formula & symmetry & case & method & remark & result \\
\hline
TlC2O2 & C2/m & - & r²SCAN & - & high-frequency dielectric constant 3.92; lowest zone-center optical phonon frequency 16 cm-1; highest zone-centre vibrational frequency including the LO shift 1790 cm-1; birefringence in the layer plane 0.249 \\
intermetallic Hf2Hg & I4/mmm & - & phonons alone in r²SCAN, at 300 K & - & electron mean free path at 300 K 3.4 nm \\
beryllium nickel nitride BeNiN & P-6m2 & - & r²SCAN & - & maximum local magnetic moment 0.78 μ_B; magnetization 0.41 T; magnitude of the spin polarisation P at the Fermi energy 76 %; E(lowest non-FM order) − E(FM) 9 meV per magnetic atom \\
Ca2PI & R-3m & - & r²SCAN with independent particles and HSE06's gap, where absorption reaches 1 per μm & by direct transitions alone, 0.32 eV above the indirect gap & photon energy at α = 1 × 10⁴ cm⁻¹ 2.74 eV \\
Ti2Li10Si3O15 & Cmc21 & - & HSE & - & calculated minimum direct band gap 5.63 eV \\
cesium tin oxide Cs2Sn2O3 & R-3m & - & DFT-LDA & - & E_f -1.64 eV atom⁻¹ \\
LaY4Pd3 & P4/mmm & - & r²SCAN & - & highest zone-centre vibrational wavenumber excluding the longitudinal-optical (LO) shift 175 cm-1; lowest optic-mode frequency ω_opt,min 40 cm-1; ν(La) for oscillation in unison with its own images 62 cm-1 \\
lutetium yttrium silicide Lu2Y3Si3 & P63/mcm & - & r²SCAN & - & volume per atom 23.7 Å^3/atom \\
LuPtSn & F-43m & - & r²SCAN & - & density ρ 11.69 g/cm³; signed distance to the hull of all other phases (positive above) 11 meV/atom; E_coh 5.54 eV atom⁻¹; Fermi-level density of states 0.82 per eV per atom \\
Ba2Zn & I4/mmm & - & GGA-PBEsol & - & ξ_clean 392 nm; λ⟨ω²⟩ 42 meV²; relative width of the superconducting gap distribution on the Fermi surface 65 %; λL (clean limit) 67 nm; Allen–Dynes logarithmic average frequency 7.8 meV \\
Na2BaSnS4 & I-42d & - & r²SCAN & - & piezoelectric d coefficient for hydrostatic loading 0.0 pC/N; highest piezoelectric charge constant in shear 5.8 pC/N; largest squared coupling factor of the thickness-shear mode 0.3 % \\
RbCs2SbO3 & P213 & - & r²SCAN & - & E_f -1.63 eV atom⁻¹ \\
La3Cd5Zn & P-62m & - & r²SCAN & - & density ρ 7.33 g/cm³; signed distance to the hull of all other phases (positive above) 16 meV/atom; Fermi-level density of states 0.84 per eV per atom \\
lithium titanium boride LiTiB4 & P6/mmm & - & r²SCAN & - & E_f -0.57 eV atom⁻¹ \\
CuGe2N3 & Cmc21 & - & HSE & - & calculated minimum direct band gap 1.82 eV; density ρ 6.17 g/cm³; signed distance to the hull of all other phases (positive above) 93 meV/atom \\
Cu2MoTe4 & I-42m & gap: HSE06, wavelength: 589, thickness: 500 & r²SCAN with independent particles and HSE06's gap, where absorption reaches 1 per μm & by direct transitions alone, 0.30 eV above the indirect gap & photon energy at α = 1 × 10⁴ cm⁻¹ 1.20 eV \\
Rb6O2Te & P-31m & - & r²SCAN+rVV10 & - & signed distance to the hull of all other phases (positive above) 50 meV/atom \\
thallium strontium hafnium sulfide Tl2SrHfS4 & C2/c & - & DD-r²SCANH with spin-orbit coupling & - & energy by which the lowest direct gap exceeds the band gap with the DD-r2SCANH functional 0.37 eV \\
lutetium gallium zirconium fluoride Lu3GaZr2F20 & C2/c & - & r²SCAN & without LO-TO splitting & highest Γ-point phonon frequency 666 cm-1 \\
lithium gold fluoride LiAuF2 & R-3m & - & r²SCAN & - & Fröhlich coupling constant for electrons 1.37; large electron polaron binding energy 72.4 meV; mean LO-phonon energy ELO 55 meV; electronic dielectric constant used for the polaron calculation 5.38; static relative permittivity εs entering the polaron model 8.7 \\
Cd4P5I & I-4 & - & r²SCAN & - & volume per atom 25.1 Å^3/atom \\
CsSnAs3O6 & R3 & - & G0W0 with spin-orbit coupling & - & calculated Eg 5.50 eV \\
mercury iridium fluoride Hg3IrF6 & P-31m & - & optB86b-vdW & - & calculated Eg 0.00 eV \\
AlGe2Se & P-3m1 & - & r²SCAN+rVV10 & - & volume per atom 23.9 Å^3/atom \\
actinium bismuth telluride AcBiTe4 & P4/nmm & - & r²SCAN+rVV10, from the optical spectrum & - & intraband plasma energy ħω_p 6.33 eV \\
intermetallic SrMg2Sn2 & I4/mmm & - & r²SCAN & - & magnetic moment per atom 0.00 Bohr magnetons per atom \\
calcium yttrium carbide CaY2C6 & C2/m & - & r²SCAN & - & minimum plasma energy over polarizations 3.36 eV; α_sol (flat surface) 29 %; plasmonic quality factor −ε1/ε2 at 532 nm 2.96; reflectance R at λ = 532 nm 67 %; visible light transmission (VLT) at 10 nm film thickness 88 % \\
rhombohedral boron monosulfide & - & - & r²SCAN+rVV10 & - & magnetic moment per atom 0.00 Bohr magnetons per atom \\
Mg2Pd4SnSi & R-3m & - & r²SCAN & - & calculated Eg 0.00 eV \\
tungsten rhenium telluride WReTe2 & P-4m2 & - & r²SCAN+rVV10 & - & volume per atom 25.0 Å^3/atom \\
intermetallic YZr2 & P6/mmm & - & GGA-PBEsol & - & volume per atom 24.5 Å^3/atom \\
monoclinic silver(II) oxide & - & - & r²SCAN, averaged at 300 K & - & average hole effective mass 1.36 mₑ \\